Task: estimate the r2SCAN on HSE06 geometries result for a pair made of Ge incorporated on the Al sublattice and Zr incorporated on the Al sublattice (Ge_Al–Zr_Al) in aluminum nitride (charge +1, spin 1/2, about Cs symmetry, nucleus: N with 1 Ge at 1.89 Å and 3 Al at 1.91 to 1.93 Å, 5.02 Å from the atom with the most spin) (remark: this charge is never the stable one; in a test radical the isotropic part was over 25% off the all-electron value).
Answer: isotropic part of the nitrogen-14 hyperfine tensor 7.51 MHz and nitrogen-14 anisotropic hyperfine parameter (A∥ − a)/2 0.49 MHz

Q: What does r2SCAN on HSE06 geometries give for a pair made of Mn incorporated on the Ga sublattice and a N vacancy (Mn_Ga–V_N) in gallium nitride (charge +1, spin 2, about Cs symmetry, nucleus: N with 1 Mn at 1.93 Å and 3 Ga at 1.98 Å, 1.93 Å from the atom with the most spin) (remark: in a test radical the isotropic part was over 25% off the all-electron value)?
A: The isotropic part of the nitrogen-14 hyperfine tensor is -1.98 MHz and the nitrogen-14 anisotropic hyperfine parameter (A∥ − a)/2 is -1.50 MHz.